| compound | space group | case | theory | remark | result |
|---|---|---|---|---|---|
| NiZrF6 | Fm-3m | - | PBEsol | - | calculated E_gap 1.45 eV |
| sodium bismuth titanate | Imm2 | - | PBEsol | - | mean atomic volume 11.4 A^3/atom |
| Sr2MnO2Cl2 | I4/mmm | +1.6% [001] uniaxial strain | r2SCAN | - | softest optical mode frequency at q = 0 (negative if unstable) 87.63 cm⁻¹ |
| HgAl4As4S | R3m | - | r²SCAN+D3(BJ) | - | ΔE_f -0.58 eV/atom |
| SrNiZnAl2 | I4mm | - | HISS | - | mean atomic volume 19.4 A^3/atom |
| VIrGe | F-43m | - | PET-OMat-S (machine-learned potential) | - | v_L (polycrystal) 5.028 km/s; v_t (polycrystal) 2.289 km/s; θ_D from the mean sound velocity 300.9 K |
| InAl2BAs4 | P3m1 | - | MACE-MPA-0 (machine-learned potential) | without LO-TO splitting | highest-frequency Γ mode without LO–TO splitting 432 cm⁻¹ |
| SrCaYAgSe4 | P2/m | - | r2SCAN | - | mean atomic volume 26.3 A^3/atom |
| SrPdF6 | Fm-3m | - | HSE06 | - | B_0 51 GPa |
| Ba2Ca2P2O | I4/mmm | - | PBEsol | - | ΔE_f -1.72 eV/atom |
| Pb2Cd2S3Te | Cm | - | SCAN | - | harmonic average of the effective mass of holes over crystal directions 0.423 mₑ |
| TiNi2P2 | I4/mmm | on the lattice of ScNi2P2 | r2SCAN | - | ρ_0λ along c 27.50 10⁻¹⁶ Ω m² |
| KLi2F3 | Immm | biaxially strained by +1.6% in the (010) plane, cell otherwise fixed | r2SCAN | without LO-TO splitting | highest-frequency Γ mode without LO–TO splitting 464 cm⁻¹ |
| Ru2Ag | P-6m2 | - | LDA | - | magnetization M 0.00 μB/atom |
| HfSe | P6_3/mmc | - | HISS | - | electronic DOS in a window of about ±0.2 eV centered on the Fermi energy 0.251 states/eV per atom; ⟨v_F⟩ 5.181 10⁵ m/s |
| YRu2Cu2C | P4/mmm | - | SevenNet-0 (machine-learned potential) | without LO-TO splitting | highest-frequency Γ mode without LO–TO splitting 308 cm⁻¹ |